{"formula": "La3RhIn3Si2", "sg": "P31m", "case": "Pb substituting for In, 1 in 9", "xc": "TM", "D(E) averaged from about 0.4 eV below to about 0.4 eV above EF [states/eV per atom]": 0.467}
{"formula": "IrRh2Al3", "sg": "P4/mmm", "xc": "r²SCAN", "D(E) averaged from about 0.4 eV below to about 0.4 eV above EF [states/eV per atom]": 0.280}
{"formula": "Sc4Ga2CN", "sg": "P-3m1", "case": "neutral N-on-Sc antisite (next to 3 C), 32-atom cell", "xc": "r²SCAN", "D(E) averaged from about 0.4 eV below to about 0.4 eV above EF [states/eV per atom]": 0.467}
{"formula": "Heusler MnCo2Si", "sg": "Fm-3m", "case": "Mg_Si, 1 of 8 replaced", "xc": "MS-PBEl", "D(E) averaged from about 0.4 eV below to about 0.4 eV above EF [states/eV per atom]": 0.329, "electron spin polarization in an energy window around EF [%]": 95.47, "net spin magnetisation per cell [μB]": 38, "largest local spin magnetic moment μ_spin [μB]": 3.035}
{"formula": "ordered Ba0.75Sr0.25Mg2", "sg": "R3m", "xc": "WC", "D(E) averaged from about 0.4 eV below to about 0.4 eV above EF [states/eV per atom]": 0.856}
{"formula": "ZrTa2Pt2Se10", "sg": "P3m1", "case": "Bi_Pt (site 2 of 2), 1 of 6 replaced", "xc": "SOGGA11", "D(E) averaged from about 0.4 eV below to about 0.4 eV above EF [states/eV per atom]": 0.336}
{"formula": "Ag2Cu3Al2", "sg": "P3m1", "case": "Pd_Ag (next to 9 Ag and 3 Al), 6.25% Pd substitution", "xc": "HSE06", "D(E) averaged from about 0.4 eV below to about 0.4 eV above EF [states/eV per atom]": 0.205}
{"formula": "Sc3NiAu2", "sg": "P4/mmm", "case": "Cu substituting for Au, 1 in 8", "xc": "LDA", "D(E) averaged from about 0.4 eV below to about 0.4 eV above EF [states/eV per atom]": 0.831}